CaBa₂Te₃ [P-3m1]
functional: PBEsol on HSE06 bands + spin-orbit coupling
electron mobility (directional average, 300 K): 57.46 cm²/Vs
μ_e in the basal plane at 300 K: 57.17 cm²/Vs
electron mobility along the c axis at 300 K: 58.03 cm²/Vs
directionally averaged hole mobility at 300 K: 44.68 cm²/Vs
μ_h (⊥ c, 300 K): 41.05 cm²/Vs
mobility of holes in the c direction at 300 K: 51.92 cm²/Vs

In₄SbPBi₂ [I-4], under biaxial strain of +2% in the (001) plane
functional: r²SCAN
mean atomic volume: 34.6 Å3/atom